Calculated properties

Compound & Symmetry & System & Method & Remark & Result \\
\hline
the Si vacancy on Ni/Si-terminated L12 Ni3Si(110) & - & ideal cut, lowest-energy termination & DFT-PBEsol & the same calculation in r2SCAN missed its lab check on pure metals' adatoms; a lower path may exist & migration barrier parallel to [001] 1.81 eV; E_f + Em, diffusion ∥ [001], stoichiometric, 300 °C 2.81 eV \\
Ru vacancy on the Al/Ru-terminated (110) surface of CsCl-type RuAl & - & non-reconstructed surface & DFT-PBEsol & the same calculation in r2SCAN missed its lab check on pure metals' adatoms; uses lower magnetic states in which it wasn't relaxed & migration barrier parallel to [001] 1.78 eV; E_f + Em, diffusion ∥ [001], stoichiometric, 300 °C 2.19 eV; migration barrier across [001] 1.81 eV; activation energy Q for diffusion transverse to [001], formation plus migration, at exact stoichiometry and 300 °C 2.22 eV \\
diffusion of the interstitial H along the (211) twin boundary in C11b WSi2 & - & - & DFT-r2SCAN & not checked against measurements & Em along [1-20] 0.40 eV; Em along [21-5] 0.40 eV; minimum migration barrier over directions, relative to the bulk value 0.10 eV; migration barrier in the easiest direction minus the bulk's, plus the segregation energy -0.71 eV \\
trigonal W2C & P-31m, trigonal & aluminum diffusing by the vacancy mechanism, substitutional on the W site, paired with V_W & PBEsol on r²SCAN geometries & not checked against measurements; activation energies built on it missed their lab check & Em along [001] 2.75 eV; upper-bound activation energy for migration in three dimensions 3.15 eV; highest saddle-point energy for solute jumps, relative to the most stable solute–vacancy pair 1.10 eV \\
trigonal Nb2N & P-31m, trigonal & Cu_i migration & RPBE on r²SCAN geometries & not checked against measurements & barrier to migration parallel to the (001) plane 1.30 eV; upper-bound activation energy for migration in three dimensions 2.60 eV; dissolution energy of Cu at the rate-limiting saddle point (reference: bulk copper) 5.44 eV \\
zinc-blende SiGe & F-43m & Ar migration by the interstitial mechanism, an ordered alloy, path: the lowest for long-range travel, charge 0 & DFT-PBEsol & not checked against measurements & activation barrier for hopping 1.30 eV; volume of migration, defined as +∂Em/∂p 1.5 Å3; rate of change of the diffusion barrier with equibiaxial tensile strain in the (001) plane -9 meV/%; minimum strain derivative of the migration barrier over orientations, uniaxial stress along [110] (tensile strain positive) -73 meV/%; largest (most positive) strain coefficient of the migration energy among orientations, under uniaxial tension along [110] 64 meV/% \\
diffusion of the Mo vacancy along the coincidence interface of tetragonal MoSi2(110) with Ru(0001) & - & CSL-type match of 7:19 surface cells, in-plane rotation 4.2°, Ru strain 1.6% and 1.3% & RPBE & the same calculation in r2SCAN missed its lab check; an idealized interface & Em along [-111] 3.29 eV; activation energy for in-plane migration normal to [-111] 3.29 eV; minimum migration barrier over directions, relative to the bulk value -2.04 eV; migration barrier in the easiest direction minus the bulk's, plus the segregation energy -3.57 eV \\
cubic AlNi & Pm-3m, cubic & iron diffusing by the vacancy mechanism, substitutional on the Ni site, paired with V_Ni & RPBE on r²SCAN geometries & not checked against measurements; an upper bound; activation energies built on it missed their lab check & migration barrier in all three dimensions 2.55 eV; highest saddle-point energy for solute jumps, relative to the most stable solute–vacancy pair 2.53 eV \\
B1 ZrN & - & O_i migration, path: the lowest for long-range travel & DFT-r2SCAN & not checked against measurements & activation barrier for hopping 2.39 eV; volume of migration, defined as +∂Em/∂p 3.4 Å3; strain derivative of the migration barrier for biaxial strain in the (001) plane (tensile positive), minimum over orientations -431 meV/%; maximum ∂Em/∂ε_biax over orientations, (001) plane, tensile strain positive 86 meV/%; minimum strain derivative of the migration barrier over orientations, uniaxial stress along [100] (tensile strain positive) -178 meV/%; largest (most positive) strain coefficient of the migration energy among orientations, under uniaxial tension along [100] 248 meV/% \\
HfO2 & Pca21 & Ag migration by the interstitial mechanism, path: the lowest for long-range travel along one line, charge 0 & DFT-PBEsol & not checked against measurements & activation barrier for hopping 1.05 eV \\
Si_ad on Ca/Si-terminated R-3m-CaSi2(10-11) & - & non-reconstructed surface, lowest-γ termination & RPBE & the same calculation in r2SCAN missed its lab check on pure metals' adatoms; a lower path may exist; uses lower magnetic states in which it wasn't relaxed; this ideal face wouldn't be stable in equilibrium & migration barrier across [010] 2.06 eV \\
trigonal Al3Cu2 & P-3m1, trigonal & copper-site vacancy & RPBE & the same calculation in r2SCAN missed its lab check on diffusion in compounds; a lower path may exist & activation energy for migration within the ab plane 1.32 eV; Ea for diffusion in the a–b plane, formation energy included, stoichiometric material at 300 °C 1.49 eV; migration energy along the c axis 1.56 eV; activation energy for diffusion along c (formation + migration), stoichiometric crystal at 300 °C 1.73 eV \\
Ni vacancy on Ni-terminated δ-Ni2Si(100) & - & non-reconstructed surface, lowest-γ termination & RPBE & the same calculation in r2SCAN missed its lab check on pure metals' adatoms & migration barrier parallel to [010] 0.94 eV; E_f + Em, diffusion ∥ [010], stoichiometric, 300 °C 1.11 eV \\
the Ru vacancy on Ru/Si-terminated CsCl-type RuSi(110) & - & ideal cut & DFT-PBEsol & the same calculation in r2SCAN missed its lab check on pure metals' adatoms & migration barrier parallel to [001] 2.06 eV; E_f + Em, diffusion ∥ [001], stoichiometric, 300 °C 2.47 eV; migration barrier across [001] 3.41 eV; activation energy Q for diffusion transverse to [001], formation plus migration, at exact stoichiometry and 300 °C 3.81 eV \\
ZrB2 & P6/mmm & Al migration by the vacancy mechanism, on Zr's site, paired with a vacancy of Zr & DFT-r2SCAN & not checked against measurements; activation energies built on it missed their lab check & barrier to migration parallel to the (001) plane 4.89 eV; upper-bound activation energy for migration in three dimensions 8.29 eV; highest saddle-point energy for solute jumps, relative to the most stable solute–vacancy pair 0.98 eV \\
Si & - & Co_i migration, path: the lowest for long-range travel, charge +1 & DFT-r2SCAN & - & activation barrier for hopping 0.63 eV \\
hexagonal Hf & P6_3/mmc, hexagonal & aluminum diffusing by the vacancy mechanism, substitutional on the Hf site, paired with V_Hf & optB86b-vdW on r²SCAN geometries & not checked against measurements & barrier to migration parallel to the (001) plane 0.98 eV; upper-bound activation energy for migration in three dimensions 1.10 eV; highest saddle-point energy for solute jumps, relative to the most stable solute–vacancy pair 0.98 eV; vacancy–solute binding energy, positive for attraction 0.00 eV \\
diffusion of the Co self-interstitial in bulk CoAl & - & - & DFT-PBEsol & the same calculation in r2SCAN missed its lab check; not relaxed in its magnetic state & barrier to migration 0.44 eV \\
GaP & - & Si_i migration, path: the lowest for long-range travel, charge +2 & DFT-PBEsol & not checked against measurements & activation barrier for hopping 1.09 eV \\
orthorhombic Mo2C & Pbcn, orthorhombic & aluminum diffusing by the vacancy mechanism, substituting for Mo, with an Mo vacancy partner, cell setting a < c < b & optB86b-vdW on r²SCAN geometries & not checked against measurements; activation energies built on it missed their lab check & Em along [101] 2.59 eV; upper bound on Em for in-plane migration in (010) 2.64 eV; upper-bound activation energy for migration in three dimensions 2.70 eV; highest saddle-point energy for solute jumps, relative to the most stable solute–vacancy pair 2.48 eV \\
the Sc adatom on Al/Sc-terminated C15 Al2Sc(110) & - & ideal cut, lowest-energy termination & DFT-r2SCAN & this method missed its lab check on pure metals' adatoms; its lowest form is Sc on Al's site plus Al adatom; a lower path may exist; no saddle was resolved above the path's highest minimum; the saddle point is unconfirmed; uses lower magnetic states in which it wasn't relaxed; this ideal face wouldn't be stable in equilibrium & migration barrier across [-110] 2.14 eV; activation energy Q for diffusion transverse to [-110], formation plus migration, at exact stoichiometry and 300 °C 2.72 eV; diffusion barrier across [-110] measured from the lowest-energy metastable state on the pathway 1.72 eV \\
c-In2O3 & - & As_i migration, path: the lowest for long-range travel, charge +3 & DFT-r2SCAN & not checked against measurements & activation barrier for hopping 1.61 eV \\
zinc blende SiC & - & Ru_i migration, path: the lowest for long-range travel, charge +2 & DFT-HSE06 & not checked against measurements & activation barrier for hopping 3.52 eV \\
cubic TaC & Fm-3m, cubic & silicon diffusing by the vacancy mechanism, substitutional on the Ta site, paired with V_Ta & PBEsol on r²SCAN geometries & not checked against measurements; a saddle isn't fully relaxed; activation energies built on it missed their lab check & migration barrier in all three dimensions 4.72 eV; highest saddle-point energy for solute jumps, relative to the most stable solute–vacancy pair 1.61 eV \\